crystal & space group & functional & density of states effective mass for electrons [mₑ] & effective density of states in the conduction band at room temperature [cm^-3] & CB1–CB2 separation [eV] & m$_{h}$* [mₑ] & DOS effective mass m*$_{DOS}$ (holes) [mₑ] & VB effective density of states at room temperature [cm^-3] \\
\hline
CsGaTe$_{2}$ & C2/c & r2SCAN+rVV10 & 0.79 & 1.8e+19 & 0.00 & 0.95 & 2.3 & 8.8e+19 \\